Relaxed structures from a DFT study of these cases:
- C on O's site with added H near the interface of amorphous HfO2 on amorphous InGaZn4O7
- C on O's site near the interface of amorphous HfO2 on amorphous InGaZn4O7

They can include metastable forms and reference structures, such as a clean host or a free molecule. Learned potentials proposed many of the starting structures, and made any amorphous part.

A periodic cell (CGa11HHf40In11O156Zn44, charge +7), relaxed in r2SCAN:
264
Lattice="11 0 0 0 11 0 0 0 26.5684" pbc="T T T"
O 4.371 8.545 0.192
O 10.945 7.138 0.577
O 2.923 6.419 0.665
In 1.42 2.541 0.943
O 9.71 9.505 0.868
O 6.721 8.947 1.051
Zn 7.334 7.099 1.184
O 1.914 9.972 1.156
O 6.165 5.554 1.32
Zn 0.068 10.803 1.27
O 1.167 4.485 1.509
Zn 2.897 8.31 1.548
Zn 5.864 1.826 1.55
O 5.209 10.988 1.602
In 7.966 10.485 1.67
Zn 4.399 5.924 2.024
O 10.806 1.568 2.109
Zn 3.345 0.072 2.17
Zn 10.127 7.854 2.232
O 7.761 1.445 2.271
O 2.583 1.818 2.515
O 5.282 3.327 2.566
O 8.83 4.122 2.72
Zn 5.539 9.07 2.703
Ga 9.226 2.365 2.845
Zn 6.863 4.378 2.755
O 8.38 7.258 2.84
O 4.218 7.734 2.916
Zn 1.399 5.158 3.272
O 3.374 5.388 3.642
O 0.038 6.476 3.677
O 7.026 9.968 3.659
Zn 0.926 1.839 3.784
In 3.674 3.204 3.801
O 10.265 9.163 3.881
O 3.952 10.492 3.984
In 8.979 5.694 4.176
Zn 5.721 0.231 4.419
O 1.66 3.504 4.48
O 2.142 8.303 4.52
Zn 8.192 8.701 4.55
O 9.879 1.848 4.564
O 7.017 4.878 4.671
Ga 3.561 6.989 4.657
Zn 10.124 10.915 4.706
Ga 0.361 7.92 4.785
O 4.999 2.035 5.031
O 1.232 0.261 5.075
Ga 2.682 9.975 5.151
Zn 6.324 3.35 5.519
O 8.226 7.175 5.725
O 4.993 7.338 5.758
O 9.993 4.922 5.906
Zn 0.98 4.651 5.962
O 8.837 10.324 6.043
Zn 9.498 3.039 6.142
Zn 6.474 6.118 6.156
O 2.33 6.046 6.31
O 5.929 10.825 6.44
Ga 1.141 1.305 6.633
O 0.057 7.893 6.591
Zn 5.321 8.949 6.744
Zn 4.624 1.344 6.788
O 7.699 2.39 6.753
Ga 7.656 0.475 6.853
O 3.204 9.412 6.863
O 0.396 2.927 6.959
O 5.285 4.422 6.955
In 9.41 6.506 7.35
Zn 10.109 9.496 7.306
O 2.814 1.086 7.377
Zn 3.651 5.236 7.505
Zn 1.923 7.586 7.575
O 0.14 0.144 7.691
O 7.543 5.494 8.033
O 6.298 8.289 8.394
Ga 2.56 10.391 8.379
In 6.546 3.602 8.474
O 5.137 1.995 8.597
O 7.766 0.215 8.656
Zn 0.573 3.81 8.737
O 10.668 5.528 8.746
O 9.379 8.327 8.74
O 3.498 6.795 8.902
O 2.53 4.08 8.993
O 1.515 8.951 8.969
Zn 3.231 2.289 9.227
Zn 5.763 0.375 9.37
Ga 0.129 0.833 9.405
Zn 4.567 8.31 9.416
O 4.131 10.2 9.54
In 6.621 6.398 9.669
In 7.724 9.281 9.742
O 1.946 0.723 9.753
O 10.557 2.502 9.794
Zn 8.282 1.323 10.248
O 5.295 4.796 10.261
In 10.868 8.84 10.275
O 10.088 10.785 10.444
O 7.334 3.072 10.456
In 3.265 5.442 10.492
Ga 10.214 5.831 10.458
O 8.371 6.086 10.877
O 5.979 8.019 10.923
O 6.848 10.896 10.899
O 3.802 1.984 11.24
O 0.496 7.024 11.159
In 3.16 10.92 11.316
Zn 5.503 3.115 11.45
O 8.909 8.809 11.502
Zn 10.669 2.564 11.742
Zn 8.35 4.222 11.712
O 10.37 4.482 11.742
O 1.532 9.813 12.014
O 8.991 1.571 12.134
Zn 2.062 7.973 12.108
O 2.215 4.691 12.237
O 3.724 6.934 12.192
Zn 9.314 10.506 12.345
Zn 2.548 2.793 12.436
Zn 8.307 7.301 12.485
Ga 5.141 8.057 12.576
Zn 6.085 10.792 12.589
O 4.445 9.87 12.803
Zn 0.481 5.67 12.922
O 5.897 1.771 13.011
O 0.892 1.8 13.061
Ga 7.732 1.597 13.408
O 4.962 4.23 13.392
O 8.21 4.758 13.589
Zn 3.409 5.455 13.612
O 9.853 6.814 13.645
O 6.556 7.334 13.612
Zn 1.004 10.829 13.676
O 7.656 10.775 13.838
Zn 6.415 5.285 13.889
O 1.559 7.3 13.852
O 10.201 10.069 14.1
Zn 10.887 8.293 14.261
O 2.969 2.515 14.418
Hf 4.915 2.569 14.742
O 9.479 2.427 14.783
O 0.101 4.666 14.845
O 7.29 2.655 14.887
Zn 4.153 10.331 14.899
Hf 0.942 2.63 15.017
O 4.549 8.351 14.964
O 2.223 10.021 15.066
Hf 9.087 5.793 15.181
C 8.47 2.946 15.333
H 0.692 5.146 15.451
O 3.053 5.801 15.528
Hf 2.627 7.801 15.533
Hf 8.616 10.127 15.592
O 8.583 7.958 15.702
O 7.086 5.784 15.815
Hf 6.372 7.745 15.755
O 5.067 0.784 15.864
O 0.547 1.004 15.917
O 0.679 8.127 16.156
O 8.548 3.726 16.348
O 5.055 3.848 16.26
O 6.744 9.604 16.469
O 8.013 0.84 16.625
O 1.835 3.359 16.709
O 10.025 9.93 16.98
Hf 1.239 10.355 16.975
O 9.863 5.959 17.094
Hf 3.344 4.616 17.204
O 5.327 6.908 17.267
O 2.895 8.852 17.319
Hf 6.159 0.273 17.564
Hf 10.297 7.878 17.562
Hf 6.565 4.784 17.666
O 2.244 0.71 17.964
Hf 8.94 2.098 18.031
O 10.418 3.496 18.148
O 2.82 6.237 18.296
O 10.508 0.906 18.532
Hf 1.129 2.243 18.489
O 7.293 3.123 18.574
Hf 4.144 7.867 18.565
O 4.879 4.489 18.673
O 8.716 8.461 18.748
O 5.087 9.885 18.67
O 7.79 5.855 18.832
O 0.439 9.257 18.763
O 7.865 0.51 19.104
O 2.474 3.78 19.115
Hf 9.78 5.227 19.105
O 5.251 1.549 19.168
O 0.208 6.709 19.176
Hf 9.549 10.271 19.406
O 5.676 7.431 19.921
Hf 1.872 5.604 20.124
Hf 4.232 3.225 20.181
O 9.114 2.542 20.304
Hf 7.713 7.609 20.326
O 2.534 10.403 20.344
Hf 4.486 10.936 20.345
O 2.927 7.575 20.433
O 1.069 1.931 20.5
O 0.169 4.508 20.474
Hf 7.173 2.022 20.635
Hf 1.27 8.885 20.583
O 9.027 6.239 20.975
O 10.892 10.44 20.998
O 5.951 3.558 21.128
O 8.62 9.383 21.054
O 6.275 0.362 21.321
O 3.607 1.573 21.308
O 3.487 4.882 21.25
Hf 10.616 2.848 21.597
Hf 4.779 7.409 21.769
O 4.654 9.482 21.823
Hf 1.806 0.63 21.957
O 10.963 7.991 22.041
O 6.767 8.111 22.229
O 1.368 5.969 22.286
O 7.606 2.409 22.64
O 5.845 5.919 22.605
O 1.811 9.553 22.572
O 10.911 1.159 22.831
Hf 10.003 6.147 22.771
Hf 9.894 9.789 22.765
O 1.598 3.115 22.922
Hf 6.327 10.101 22.906
O 10.206 4.141 23.046
Hf 6.469 4.089 23.135
Hf 2.791 4.627 23.192
O 3.552 7.205 23.358
O 8.226 10.744 23.45
Hf 1.546 7.748 23.505
O 8.184 5.453 23.641
O 4.533 3.517 23.665
O 8.989 8.036 23.67
O 2.269 0.785 23.996
O 5.684 0.58 24.206
Hf 7.089 7.119 24.169
Hf 0.563 2.248 24.606
O 0.01 6.718 24.592
O 5.927 8.84 24.579
O 10.967 9.571 24.583
Hf 7.739 1.398 24.666
Zn 9.186 4.022 24.874
O 2.436 5.633 24.889
Hf 4.064 1.904 24.955
O 9.564 1.978 24.967
O 7.219 3.448 25.014
O 5.621 6.011 25.213
O 2.24 8.399 25.273
Hf 3.927 7.078 25.516
Hf 1.944 10.375 25.547
O 2.392 2.854 25.634
O 0.013 4.013 25.671
Hf 9.894 8.156 25.714
O 3.759 0.094 25.946
O 8.157 7.211 25.948
O 0.734 0.881 26.214
O 7.355 0.233 26.26
Zn 5.978 4.36 26.35
Hf 5.572 10.105 26.259
O 5.17 2.57 26.405
Hf 1.054 5.619 26.431

A periodic cell (CGa11HHf40In11O156Zn44, charge +7), relaxed in r2SCAN:
264
Lattice="11 0 0 0 11 0 0 0 26.5684" pbc="T T T"
O 4.42 8.564 0.196
O 10.979 7.182 0.592
O 2.961 6.454 0.663
O 9.738 9.546 0.88
In 1.43 2.591 0.951
O 6.745 8.985 1.072
O 1.945 10.004 1.144
Zn 7.365 7.14 1.184
O 6.183 5.601 1.322
Zn 0.103 10.839 1.262
O 1.212 4.536 1.52
Zn 2.928 8.345 1.541
O 5.232 0.03 1.613
Zn 5.885 1.865 1.575
In 7.996 10.515 1.691
Zn 4.415 5.953 2.034
O 10.828 1.603 2.104
Zn 3.361 0.103 2.163
Zn 10.15 7.883 2.243
O 7.781 1.477 2.278
O 2.603 1.85 2.509
O 5.32 3.365 2.604
O 8.863 4.151 2.715
Zn 6.902 4.425 2.74
Zn 5.564 9.083 2.717
Ga 9.25 2.393 2.844
O 8.401 7.28 2.844
O 4.234 7.759 2.922
Zn 1.415 5.186 3.288
O 3.392 5.411 3.649
O 0.05 6.491 3.69
O 7.048 9.99 3.666
Zn 0.946 1.855 3.781
In 3.681 3.229 3.799
O 10.29 9.177 3.885
O 3.957 10.495 3.967
In 9.003 5.718 4.184
Zn 5.72 0.235 4.408
O 1.67 3.524 4.479
O 2.153 8.309 4.525
O 9.901 1.855 4.557
Zn 8.21 8.721 4.567
O 7.047 4.894 4.667
Ga 3.575 7.007 4.663
Zn 10.149 10.925 4.713
Ga 0.373 7.933 4.799
O 4.988 2.031 5.026
O 1.256 0.277 5.065
Ga 2.696 9.982 5.144
Zn 6.316 3.353 5.436
O 8.235 7.186 5.731
O 5.006 7.345 5.762
O 10 4.929 5.916
Zn 0.989 4.663 5.966
O 8.855 10.312 6.034
Zn 9.523 3.042 6.127
Zn 6.486 6.127 6.152
O 2.34 6.045 6.326
O 5.922 10.812 6.418
Ga 1.157 1.314 6.626
O 0.057 7.893 6.599
O 7.712 2.369 6.7
Ga 7.652 0.446 6.829
Zn 4.632 1.335 6.785
Zn 5.309 8.943 6.779
O 5.307 4.422 6.916
O 3.216 9.426 6.855
O 0.414 2.936 6.95
Zn 10.113 9.492 7.33
O 2.822 1.092 7.389
In 9.413 6.516 7.363
Zn 3.673 5.222 7.508
Zn 1.908 7.557 7.601
O 0.144 0.15 7.665
O 7.551 5.5 8.043
In 6.639 3.554 8.338
O 6.284 8.258 8.425
Ga 2.555 10.373 8.375
O 7.719 0.163 8.623
O 5.157 1.999 8.589
Zn 0.604 3.838 8.727
O 10.685 5.55 8.754
O 9.377 8.322 8.761
O 3.513 6.776 8.906
O 2.564 4.07 8.987
O 1.497 8.942 8.957
Zn 3.225 2.259 9.192
Zn 5.751 0.352 9.357
Ga 0.127 0.839 9.379
Zn 4.559 8.295 9.47
O 4.12 10.183 9.532
In 6.594 6.363 9.691
O 1.934 0.691 9.754
O 10.611 2.523 9.765
In 7.704 9.254 9.752
Zn 8.324 1.22 10.23
O 7.39 2.992 10.278
O 5.303 4.769 10.334
In 10.866 8.891 10.306
O 10.027 10.809 10.383
In 3.283 5.439 10.502
Ga 10.217 5.857 10.465
O 8.35 6.049 10.909
O 6.836 10.881 10.896
O 5.921 7.967 10.973
O 3.837 1.912 11.195
Zn 5.555 2.973 11.179
O 0.391 7.073 11.208
In 3.13 10.858 11.318
Zn 8.391 4.125 11.526
O 8.888 8.837 11.53
Zn 10.711 2.544 11.713
O 10.371 4.47 11.701
O 1.483 9.765 12.004
O 9.046 1.56 12.104
O 2.219 4.647 12.197
O 3.632 6.946 12.202
Zn 1.928 7.91 12.193
Zn 2.505 2.747 12.282
Zn 9.197 10.537 12.42
Zn 8.312 7.317 12.477
Zn 6.172 10.88 12.643
Ga 5.078 8.029 12.657
O 4.506 9.929 12.77
O 6.009 1.944 12.899
O 0.925 1.711 12.974
Zn 0.464 5.463 13.027
Ga 7.859 1.945 13.41
O 8.088 3.998 13.502
O 4.963 4.378 13.612
Zn 3.345 5.464 13.602
O 6.605 7.24 13.558
Zn 6.622 5.242 13.722
Zn 0.867 10.746 13.692
O 9.576 6.547 13.809
O 7.657 0.004 13.882
O 1.348 7.123 13.88
O 10.09 9.922 14.119
O 2.999 2.533 14.248
Zn 10.635 8.097 14.349
Hf 4.919 2.525 14.535
O 10.964 4.208 14.634
O 4.514 8.168 14.759
Zn 4.093 10.192 14.765
Hf 1.088 2.563 14.955
O 2.176 9.858 14.976
O 9.057 2.009 15.06
Hf 9.277 5.179 15.184
O 6.906 2.416 15.329
H 5.002 4.667 15.472
Hf 2.541 7.748 15.485
O 3.038 5.768 15.551
Hf 8.508 10.21 15.65
O 4.78 0.777 15.719
O 0.568 0.86 15.701
C 8.107 2.607 15.655
O 7.198 5.651 15.727
Hf 6.453 7.667 15.66
O 8.487 8.168 15.825
O 4.979 3.978 16.167
O 0.615 8.104 16.183
O 6.466 9.651 16.198
O 8.389 3.511 16.538
O 1.921 3.216 16.71
Hf 1.169 10.289 16.894
O 9.775 5.876 16.992
O 9.994 9.954 16.997
O 7.796 0.685 17.081
O 5.439 6.871 17.236
O 2.942 8.78 17.227
Hf 3.247 4.632 17.253
Hf 5.813 0.254 17.366
Hf 10.153 7.821 17.506
Hf 6.637 4.821 17.701
O 2.205 0.626 17.887
O 10.476 3.482 18.146
Hf 8.943 2.115 18.259
O 2.822 6.267 18.313
O 10.561 0.905 18.473
Hf 1.167 2.194 18.485
Hf 4.204 7.852 18.506
O 4.875 4.464 18.593
O 7.236 3.162 18.728
O 5.047 9.857 18.66
O 8.654 8.51 18.75
O 0.434 9.188 18.759
O 7.83 5.882 18.857
O 5.111 1.528 18.997
O 2.455 3.811 19.128
O 0.148 6.63 19.087
Hf 9.786 5.134 19.198
Hf 9.618 10.26 19.418
O 8.253 0.728 19.64
O 5.702 7.437 19.912
Hf 1.891 5.667 20.134
Hf 4.254 3.258 20.156
Hf 4.502 0 20.316
O 9.143 3.072 20.328
O 2.55 10.483 20.338
O 2.963 7.636 20.414
Hf 7.749 7.624 20.351
O 1.047 1.962 20.504
O 0.249 4.581 20.558
Hf 1.323 8.954 20.57
Hf 7.278 2.167 20.788
O 9.05 6.255 21.019
O 10.949 10.489 21.011
O 8.728 9.328 21.08
O 5.907 3.588 21.214
O 3.508 4.917 21.23
O 6.231 0.516 21.342
O 3.609 1.636 21.279
Hf 10.67 2.948 21.652
Hf 4.812 7.487 21.756
O 4.683 9.548 21.803
Hf 1.821 0.688 21.966
O 0.021 8.039 22.044
O 6.787 8.205 22.226
O 1.423 6.035 22.303
O 5.91 6 22.584
O 1.872 9.614 22.588
O 7.728 2.552 22.706
O 10.926 1.22 22.848
Hf 10.044 6.208 22.799
Hf 9.921 9.836 22.759
O 1.633 3.158 22.918
Hf 6.327 10.202 22.899
O 10.279 4.211 23.127
Hf 6.48 4.191 23.198
Hf 2.823 4.68 23.182
O 3.602 7.247 23.356
O 8.243 10.822 23.417
Hf 1.594 7.808 23.503
O 4.556 3.593 23.712
O 8.222 5.516 23.686
O 9.033 8.087 23.676
O 2.297 0.85 24.002
O 5.724 0.683 24.205
Hf 7.129 7.205 24.159
Hf 0.591 2.302 24.625
O 0.058 6.776 24.61
O 5.962 8.923 24.573
O 0.006 9.616 24.589
Hf 7.778 1.446 24.707
Zn 9.213 4.079 24.918
O 2.474 5.671 24.89
Hf 4.09 1.961 24.978
O 9.598 2.024 25.009
O 7.249 3.496 25.063
O 5.669 6.043 25.18
O 2.294 8.443 25.277
Hf 3.965 7.107 25.512
Hf 1.974 10.42 25.53
O 2.413 2.903 25.651
O 0.042 4.054 25.717
Hf 9.935 8.207 25.727
O 3.796 0.127 25.935
O 8.182 7.291 25.951
O 0.769 0.921 26.216
O 7.392 0.258 26.27
Hf 5.601 10.139 26.282
O 5.184 2.617 26.44
Zn 6.004 4.402 26.368
Hf 1.093 5.667 26.439

A periodic cell (CGa11HHf40In11O156Zn44, charge +5), relaxed in r2SCAN:
264
Lattice="11 0 0 0 11 0 0 0 26.5684" pbc="T T T"
O 4.411 8.65 0.12
O 2.981 6.505 0.625
O 10.992 7.198 0.554
O 9.723 9.555 0.842
In 1.393 2.623 0.882
O 6.78 9.004 0.929
Zn 7.348 7.141 1.126
O 1.923 10.061 1.105
Zn 0.067 10.89 1.155
O 6.177 5.594 1.295
Zn 2.904 8.401 1.42
O 5.218 0.029 1.544
Zn 5.863 1.876 1.469
O 1.288 4.573 1.51
In 7.976 10.555 1.604
Zn 4.394 5.955 1.955
Zn 3.349 0.148 2.099
O 10.797 1.633 2.069
Zn 10.137 7.912 2.196
O 7.745 1.497 2.264
O 2.562 1.881 2.473
O 5.262 3.36 2.521
Zn 5.561 9.168 2.528
O 8.822 4.161 2.704
Zn 6.848 4.405 2.722
Ga 9.221 2.404 2.82
O 8.389 7.295 2.811
O 4.25 7.826 2.808
Zn 1.421 5.215 3.291
O 3.402 5.473 3.641
O 7.034 9.997 3.598
Zn 0.93 1.873 3.741
O 0.032 6.498 3.688
In 3.665 3.244 3.764
O 10.268 9.178 3.887
O 3.926 10.552 3.933
In 8.963 5.726 4.156
Zn 5.713 0.234 4.379
O 9.874 1.872 4.538
O 1.66 3.542 4.474
Ga 3.67 7.138 4.496
O 2.158 8.321 4.544
Zn 8.171 8.705 4.49
O 6.992 4.894 4.65
Zn 10.101 10.937 4.684
Ga 0.364 7.938 4.793
O 4.977 2.062 5.008
O 1.223 0.297 5.055
Ga 2.685 10.025 5.122
Zn 6.302 3.368 5.512
O 8.189 7.2 5.714
O 4.988 7.387 5.731
O 9.93 4.925 5.899
Zn 0.913 4.634 5.973
O 8.825 10.368 6.044
Zn 9.455 3.037 6.126
Zn 6.445 6.134 6.134
O 5.921 10.84 6.397
O 2.184 5.98 6.481
Ga 1.119 1.317 6.621
O 10.996 7.912 6.588
Zn 4.595 1.33 6.752
O 7.668 2.402 6.754
Zn 5.292 8.978 6.781
O 3.253 9.516 6.827
Ga 7.625 0.486 6.874
O 5.279 4.472 6.949
O 0.341 2.92 6.966
In 9.373 6.515 7.347
Zn 10.053 9.511 7.312
O 2.786 1.137 7.391
Zn 3.62 5.228 7.504
Zn 1.815 7.498 7.649
O 0.145 0.137 7.689
O 7.531 5.511 8.068
O 6.266 8.306 8.433
Ga 2.565 10.405 8.357
O 5.13 1.995 8.547
In 6.512 3.619 8.479
O 7.726 0.2 8.675
Zn 0.576 3.824 8.74
O 10.676 5.556 8.732
O 9.355 8.351 8.781
O 3.51 6.793 8.937
O 1.518 8.954 8.923
O 2.528 4.052 9.042
Zn 3.255 2.272 9.243
Zn 5.726 0.422 9.432
Ga 0.13 0.856 9.384
Zn 4.536 8.323 9.491
O 4.109 10.212 9.537
In 6.591 6.438 9.69
O 1.937 0.722 9.776
O 10.534 2.507 9.788
In 7.678 9.292 9.804
Zn 8.264 1.278 10.321
O 5.326 4.786 10.252
In 10.9 8.866 10.262
O 7.316 3.01 10.433
O 10.064 10.789 10.404
In 3.291 5.439 10.512
Ga 10.251 5.866 10.455
O 8.383 6.103 10.868
O 6.819 10.938 10.946
O 5.926 8.025 10.989
O 3.954 1.89 11.235
O 0.434 7.081 11.17
In 3.122 10.867 11.34
Zn 5.54 3.155 11.549
Zn 8.38 4.226 11.505
O 8.814 8.84 11.603
Zn 10.736 2.549 11.74
O 10.375 4.468 11.679
O 1.48 9.739 11.993
O 2.245 4.613 12.201
O 3.697 6.913 12.218
Zn 1.986 7.892 12.204
O 9.054 1.513 12.268
Zn 2.636 2.728 12.344
Zn 9.491 10.573 12.299
Zn 8.361 7.213 12.534
Ga 5.108 8.044 12.704
Zn 6.105 10.979 12.685
O 4.455 9.928 12.782
O 1.007 1.697 12.917
H 7.798 9.415 12.98
Zn 0.479 5.401 13.075
O 6.163 1.841 13.222
O 5.014 4.136 13.354
Ga 7.978 2.269 13.533
O 8.068 4.153 13.471
Zn 3.469 5.357 13.584
O 6.593 7.156 13.582
O 7.421 9.914 13.739
Zn 0.945 10.714 13.745
O 9.641 6.45 13.814
O 1.429 7.069 13.847
Zn 6.451 5.201 13.923
O 10.147 9.797 13.983
O 3.093 2.514 14.311
Zn 10.732 7.961 14.377
O 10.953 4.109 14.593
O 4.547 8.192 14.81
Zn 4.008 10.143 14.797
Hf 1.194 2.549 14.939
Hf 5.005 2.462 14.863
O 2.099 9.686 15.011
Hf 9.25 5.077 15.262
C 8.069 2.015 15.465
O 3.093 5.687 15.468
Hf 8.701 9.941 15.504
O 0.712 0.798 15.576
Hf 2.509 7.641 15.561
Hf 6.46 7.711 15.686
O 4.632 0.638 15.81
O 7.165 5.611 15.765
O 8.878 0.982 15.943
O 8.527 7.945 15.877
O 6.805 1.85 16.021
O 8.669 3.188 16.058
O 0.605 7.668 16.214
O 5.017 3.874 16.259
O 6.696 9.714 16.323
O 1.846 3.246 16.736
O 10.18 9.728 16.754
Hf 1.223 10.316 16.991
O 9.648 5.709 17.113
Hf 3.304 4.59 17.175
O 5.41 6.942 17.227
O 2.835 8.819 17.275
Hf 5.923 0.263 17.426
Hf 10.159 7.709 17.575
Hf 6.551 4.893 17.675
Hf 8.998 2.03 17.833
O 2.251 0.695 17.927
O 10.63 0.808 18.188
O 2.812 6.26 18.204
O 7.776 0.436 18.409
O 10.39 3.389 18.435
Hf 1.149 2.219 18.525
O 7.542 3.312 18.54
Hf 4.129 7.871 18.525
O 4.86 4.534 18.642
O 4.952 9.927 18.622
O 8.701 8.623 18.755
O 0.355 9.226 18.781
O 7.676 6.043 18.885
O 5.247 1.64 19.089
O 2.405 3.84 19.141
O 0.118 6.57 19.121
Hf 9.503 5.083 19.331
Hf 9.545 10.421 19.456
O 5.637 7.542 19.894
Hf 1.794 5.653 20.081
Hf 4.232 3.312 20.177
Hf 4.496 0.03 20.315
O 9.153 1.396 20.276
Hf 7.708 7.751 20.299
O 2.533 10.474 20.338
O 2.902 7.613 20.362
O 0.939 2.004 20.514
Hf 7.274 2.18 20.533
Hf 1.267 8.951 20.577
O 8.701 3.831 20.766
O 0.061 4.661 20.771
O 9.054 6.484 20.983
O 10.955 10.49 21.008
O 5.934 3.616 21.116
O 8.586 9.557 21.089
O 6.338 0.478 21.197
O 3.576 1.653 21.237
O 3.513 4.989 21.188
Hf 10.304 2.774 21.488
Hf 4.802 7.519 21.754
O 4.709 9.596 21.785
Hf 1.78 0.71 21.934
O 10.962 8.041 22.05
O 6.784 8.197 22.177
O 1.441 6.049 22.281
Hf 10.232 5.921 22.544
O 7.648 2.437 22.624
O 5.884 6.019 22.589
O 1.838 9.619 22.581
O 10.907 1.203 22.843
Hf 9.922 9.909 22.787
Hf 6.462 10.212 22.799
O 1.832 3.18 22.956
Hf 6.605 4.187 23.033
O 10.372 3.93 23.191
Hf 2.936 4.727 23.156
O 3.566 7.309 23.33
O 8.289 10.93 23.436
O 8.34 5.543 23.508
Hf 1.523 7.822 23.505
O 4.665 3.62 23.649
O 8.896 8.365 23.796
O 2.301 0.862 23.944
Hf 7.186 7.192 24.11
O 5.717 0.617 24.15
Hf 0.573 2.427 24.502
O 10.958 6.741 24.489
O 5.995 8.918 24.498
Hf 7.771 1.528 24.647
O 0.032 9.627 24.578
Hf 4.07 1.993 24.871
Zn 9.226 4.149 24.928
O 2.466 5.718 24.858
O 9.581 2.068 25.018
O 7.283 3.605 24.96
O 5.669 6.134 25.195
O 2.242 8.464 25.276
Hf 3.97 7.176 25.451
Hf 1.95 10.47 25.466
O 2.428 2.926 25.617
Hf 9.899 8.193 25.656
O 0.039 4.089 25.764
O 3.784 0.182 25.882
O 8.226 7.13 25.924
O 0.753 0.972 26.149
Hf 5.604 10.202 26.115
O 7.351 0.349 26.243
O 5.229 2.632 26.319
Zn 5.993 4.45 26.263
Hf 1.111 5.697 26.421
